Calculated properties

- α-In2Se3-type Ga2Se2Te monolayer ordered Se-Ga-Se-Ga-Te upward, ref. polar phase with the 4-coordinated metal on the bottom, AbCaB stacking with both metals 6-coordinated and the central anion centred, polar-phase lattice constant: HSE06 on r²SCAN+rVV10 geometries (remark: not checked against measurements) total energy minus that of the polar structure 618.23 meV per 5-atom cell